Computed values

substrate-free Hf0.5Zr0.5O2 film with a thickness of 3 cation layers, cut parallel to the (111) plane of the polar Pca21 crystal, polarized along c, alternating planes of hafnium and zirconium, F⁻ attached to the positive face and fluorine substituted for oxygen on the negative face, 1 of each per 45 Å²; r2SCAN+rVV10 (remark: not checked against measurements); mean bond distance from O to its 4 nearest-neighbor cations at the surface the polarization points away from 2.18 angstrom; average Bader charge of O bonded to 4 cations at the negative polar face -1.33 e
a free-standing (111) film of 5 cation layers cut from monoclinic (P21/c) HfO2, with 1 NH3 taken up on each face per 49 Å² cell; r2SCAN+rVV10 (remark: not checked against measurements); avg. bond length of surface O (CN = 4) 2.20 angstrom; mean Bader charge of 4-coordinate oxygen at the surface -1.34 e
isolated slab with 5 metal-atom layers built from bulk P42/nmc ZrO2 in the (101) orientation, indices for (a, b, c) = (3.6, 3.6, 5.2) Å, 3 HCl(ads) per 45 Å² on each side; r2SCAN+rVV10 (remark: not checked against measurements); avg. bond length of surface O (CN = 4) 2.26 angstrom; mean Bader charge of 4-coordinate oxygen at the surface -1.34 e; mean bond distance from surface OH to its 3 neighbouring cations 2.28 angstrom; avg. OH Bader charge (at the surface, bound to 3 cations) -0.69 e; mean cation–H2O bond distance for 1-fold coordinated H2O at the surface 2.31 angstrom; avg. H2O Bader charge (at the surface, bound to 1 cation) 0.00 e
freestanding (10-10)-oriented film of wurtzite ZnO (P63mc, 6 cation layers thick), 2×1 cell, with 1 × (O replaced by 2 Cl) on each face per 34 Å² cell; r2SCAN+rVV10 (remark: not checked against measurements); avg. bond length of surface O (CN = 4) 1.98 angstrom; mean Bader charge of 4-coordinate oxygen at the surface -1.26 e